{"formula": "non-crystalline In–Ga–Zn oxide with [In]:[Ga]:[Zn] = 5:1:3", "case": "Zn atom (bonded to 4 O at 1.91 to 2.10 Å), quenched structure 3, no defects", "xc": "DFT (r2SCAN)", "remark": "such values missed their lab check; a learned potential made the glass", "⁶⁷Zn NQCC (C_Q) [MHz]": 34.0, "η (EFG)": 0.52}
{"formula": "diamond (carbon)", "case": "substitutional O neighboring substitutional Be (O_C–Be_C), charge -2, Cs symmetry, atom: the defect's Be, with 1 O and 3 C as neighbours", "xc": "DFT (r2SCAN)", "Einstein wavenumber ν̃_E in the stiffest direction with the remaining atoms held fixed [1/cm]": 1001, "Einstein wavenumber along the intermediate principal axis (all other atoms fixed) [1/cm]": 962, "lowest principal Einstein frequency of the atom with the rest of the lattice held fixed [1/cm]": 818}
{"formula": "Cl2 adsorbed on a free monolayer of MoS2", "case": "coverage 0.72 per nm², intact", "xc": "r²SCAN+rVV10", "distortion energy of the surface on adsorption [eV]": 0.00, "adsorbate contribution to the deformation energy [eV]": 0.02, "interaction energy between the deformed adsorbate and the deformed surface [eV]": -0.28, "Ec^nl contribution to E_ads [eV]": -0.13, "change in vibrational zero-point energy (ZPE) due to adsorption [eV]": 0.01, "highest harmonic vibrational frequency of the adsorbate [1/cm]": 455}
{"formula": "amorphous phase of InGaZnO4 (3 K/ps quench)", "case": "Zn atom (bonded to 4 O; 2.57 Å from the defect) at interstitial H (charge -1; as a hydroxyl; nearest metals Ga at 2.4 Å, In at 2.5 Å, Zn at 2.6 Å, In at 2.6 Å and Ga at 3.5 Å)", "xc": "DFT (r2SCAN)", "remark": "such values missed their lab check; a learned potential made the glass; metals trap two of the electrons, and in HSE06 such forms are almost never as stable as charge +1; includes a lasting rearrangement of the glass", "⁶⁷Zn NQCC (C_Q) [MHz]": 23.5, "η (EFG)": 0.59}
{"formula": "1-dimethylamino-2-methyl-2-propanol adsorbed on α-cristobalite SiO2(101) with 4.9 single silanols per nm²", "case": "not dissociated, surface concentration 0.61E14 cm-2", "xc": "r²SCAN+rVV10", "distortion energy of the surface on adsorption [eV]": 0.56, "adsorbate contribution to the deformation energy [eV]": 0.11, "interaction energy between the deformed adsorbate and the deformed surface [eV]": -2.00, "Ec^nl contribution to E_ads [eV]": -0.36}
{"formula": "amorphous In-Ga-Zn oxide (In:Ga:Zn = 1:3:6)", "case": "Zn atom (bonded to 4 O; 3.28 Å from the defect) at an O vacancy holding one H (charge -1; as H on metal; the missing O was bonded to 2 Ga and 2 Zn; nearest metals Ga at 1.3 Å, Zn at 1.8 Å, Zn at 2.0 Å, Zn at 3.1 Å and Ga at 3.6 Å)", "xc": "HSE06 on r²SCAN geometries", "remark": "such values missed their lab check; a learned potential made the glass; metals trap two of the electrons, and in HSE06 such forms are almost never as stable as charge +1; includes a lasting rearrangement of the glass", "⁶⁷Zn NQCC (C_Q) [MHz]": 10.7}
{"formula": "reaction Ru(acac)3(g) + 9 Zn(C2H5)2(g) → Ru(s) + 9 Zn(g) + 45/2 C2H4(g) + 6 CO(g) + 21/2 H2(g)", "case": "acac: acetylacetonate", "xc": "optB88-vdW//rev-vdW-DF2", "remark": "this method missed its lab check, putting depositions too far uphill", "reaction energy (electronic) [eV]": 27.59, "reaction Gibbs energy at 200 °C with all gaseous species at partial pressures of 1 bar [eV]": -0.26, "reaction Gibbs energy at 300 °C with all gaseous species at partial pressures of 1 bar [eV]": -5.31, "reaction Gibbs energy at 400 °C with all gaseous species at partial pressures of 1 bar [eV]": -10.32}
{"formula": "the gas-phase ion-pair formation e⁻ + BCl(NH2)2 → B(NH2)2⁺ + Cl⁻ + e⁻", "xc": "B2GP-PLYP-D3(BJ)//ωB97X-D3(BJ)", "remark": "not checked against measurements", "thermodynamic threshold energy at 0 K [eV]": 7.50}